Calculated properties

pseudowollastonite-type SrSiO3, substitutional Br impurity at the O site (Br_O) (site 4 of 5), sublattice concentration 1/18 / WC / calculated widest gap in the density of states around E_F: 2.805 eV / calculated highest occupied to lowest unoccupied eigenvalue gap: 0.785 eV
Si6 Ti1 V2 (space group C222, #21) / r2SCAN meta-GGA / D(E) averaged from about 0.4 eV below to about 0.4 eV above E_F: 0.348 states/eV per atom
Cu1 Ni3 (100) surface (space group Imm2, #44), 6.1-Å-thick slab / EAM (force field) / E_surf: 3.13 J m-2
Hf1 In1 Ru2 (space group P4/mmm, #123), neutral In antisite on the Hf site (In_Hf), 32-atom supercell, referenced to the pure elements / PET-MAD-S 1.6 (machine-learned potential) / defect formation energy: 1.99 eV
Cr2 N2 Ti1 W1 (space group P4mm, #99) / PET-OMat-S (machine-learned potential) / mean atomic volume: 10.6 A^3/atom
AuZnGe (space group F-43m) / SevenNet-l3i5 (machine-learned potential) / Voigt–Reuss–Hill shear modulus: 2.76 GPa / Hill-averaged Young's modulus: 8.18 GPa / elastic stiffness c11: 81.91 GPa / elastic stiffness c12: 79.26 GPa / elastic stiffness c44: 4.49 GPa / Poisson's ratio from the Hill-averaged bulk and shear moduli: 0.483
L12 PdCu3 (311) surface, 5.5-Å-thick slab / MEAM (force field) / E_surf: 1.54 J m-2
HfFeGe (space group I4/mmm), (001) surface, 19.7 Å film / optB86b-vdW (remark: doubtful) / vacuum work function: 3.63 eV
Cu2 Ti1 W5 (space group P-4m2, #115) / HSE12s / mean atomic volume: 14.8 A^3/atom
IrGe4 (space group Ccce) / HSEsol / D(E) averaged from about 0.2 eV below to about 0.2 eV above E_F: 0.263 states/eV per atom
Au4Ag (space group C2/m) / EAM (force field) (remark: doubtful) / elastic stiffness c44: 46.96 GPa / Poisson's ratio from the Hill-averaged bulk and shear moduli: 0.408 / aggregate compressional wave velocity V_P: 3.348 km s⁻¹ / transverse elastic wave velocity in the polycrystal: 1.318 km s⁻¹ / Debye temperature derived from elastic moduli: 173.5 K
Hf3 N8 Ta1 Zr4 (space group R-3m, #166), substitutional Sc impurity at the Zr site (Sc_Zr) (site 1 of 2), sublattice concentration 1/8 / GGA-PBEsol / D(E) averaged from about 0.4 eV below to about 0.4 eV above E_F: 0.315 states/eV per atom